Simulation summary

At the PBEsol ΔSCF on r²SCAN+rVV10 geometries level, a Cl atom (in Cl3HOTa; bonded to Ta; Cl-Ta 2.38 Å; one of 2 alike) of the adsorbed product of the step O-TaCl4* + H2O → O-TaCl3(OH)* + HCl (earlier: TaCl5 binds at O-H and loses Cl as HCl) on α-cristobalite SiO2(101) with 4.9 single silanols per nm² (coverage 0.61 per nm²) (remark: not checked against measurements; the product may have lower forms) shows a core-level Cl 2p3/2 binding-energy shift (relative to Cl bonded to Ta in gaseous TaCl5, a mean over 5 such atoms) of -1.20 eV.